DFT results

* HgGePAs (Cc): DFT (PBEsol) mean interatomic distance between mercury and its 4 nearest neighbouring atoms 2.584 angstrom
* BeHg<sub>2</sub>ZnSeTe<sub>3</sub> (Pm): DFT (PBEsol) mean interatomic distance between mercury and its 4 nearest neighbouring atoms 2.753 angstrom, mean interatomic distance between beryllium and its 4 nearest neighbouring atoms 2.422 angstrom
* Cd<sub>2</sub>Hg<sub>2</sub>SSe<sub>3</sub> (Amm2): DFT (r2SCAN) mean interatomic distance between mercury and its 4 nearest neighbouring atoms 2.655 angstrom
* Ba8ZnHg3O12 (P1): hybrid DFT (HSE06) mean interatomic distance between mercury and its 4 nearest neighbouring atoms 2.243 angstrom
* CdMgHg<sub>2</sub>S<sub>3</sub>Se (Pm): DFT (r2SCAN) mean interatomic distance between mercury and its 4 nearest neighbouring atoms 2.586 angstrom, mean interatomic distance between magnesium and its 4 nearest neighbouring atoms 2.498 angstrom